[MS-PBEl] EuCuSeF (No. 129): magnetic moment = 1.75 μB/atom